DFT results

1. Pb3HfTi2O9 in #164, -3% biaxial strain in the (10-10) plane: PBE theoretical band gap 2.0 eV
2. InGaS2 in #187: LDA theoretical minimum direct band gap 0.952 eV
3. Al4Se3S in #156, -1% biaxial strain in the (0001) plane: PET-OMAD-S+D3(BJ) (machine-learned potential) (remark: without LO-TO splitting) highest phonon wavenumber at q = 0 (without LO–TO splitting) 475 cm^-1
4. PtTe2 in P-3m1: vdW-DF (remark: doubtful: it relaxed to a cell whose proportions differ from the given one's by over 8%; without LO-TO splitting) highest phonon wavenumber at q = 0 (without LO–TO splitting) 149 cm^-1